[r2SCAN+rVV10] clean (100) surface of TiN, reaction PC4H10O3* → C4H8 + PH2O3* at a full inhibitor layer of butylphosphonic acid (bound by BuPO3H2 → PC4H10O3* + ½ H2; 5.6 per nm²), simulation cell cross-section 1.78 nm² (remark: other bonds change too; the saddle may be that of another motion): Bader charge of the reacting Ti atom at the transition state = 2.03 e, Bader charge of the reacting C atom at the transition state = -0.05 e, Bader charge of the reacting P atom at the transition state = 2.66 e